Computed values

At the DD-RSH-CAM level, an As substitutional on In (As_In) in ordered In0.125Al0.875N [#8] (chemically ordered alloy) shows a minimum As–N interatomic distance in charge state +2 of 1.80 angstrom, an As dopant offset from the lattice site at q = +2 of 0.01 angstrom, a minimum As–N interatomic distance in charge state 0 of 1.89 angstrom and an As dopant offset from the lattice site at q = 0 of 0.04 angstrom.
At the r2SCAN level, As in an interstitial position (As_i) in wurtzite aluminum nitride [#186] (remark: this charge state isn't settled) shows a minimum As–N interatomic distance in charge state +3 of 1.81 angstrom, a minimum As–N interatomic distance in charge state +2 of 1.81 angstrom, a minimum As–N interatomic distance in charge state 0 of 1.80 angstrom and a minimum As–N interatomic distance in charge state -1 of 1.88 angstrom.
According to HSE06, an As substitutional on N (As_N) in ordered Ga0.125Al0.875N [#8] (ordered alloy structure, 2a position with a local environment of 3 Al and 1 Ga, site–neighbour distances averaging 1.91 Å) has a minimum As–N interatomic distance in charge state +6 of 1.88 angstrom, an As dopant offset from the lattice site at q = +6 of 1.49 angstrom, a minimum As–Al interatomic distance in charge state +1 of 2.26 angstrom, an As dopant offset from the lattice site at q = +1 of 0.02 angstrom, a minimum As–Al interatomic distance in charge state 0 of 2.23 angstrom and an As dopant offset from the lattice site at q = 0 of 0.04 angstrom.
According to r2SCAN, As on N's site in Ta3N5 [Cmcm] (on the 8f site with 4 Ta neighbours at a mean 2.12 Å) (remark: this charge state isn't settled) has a minimum As–N interatomic distance in charge state +3 of 1.94 angstrom, an As dopant offset from the lattice site at q = +3 of 2.24 angstrom, a minimum As–N interatomic distance in charge state 0 of 2.00 angstrom and an As dopant offset from the lattice site at q = 0 of 2.04 angstrom.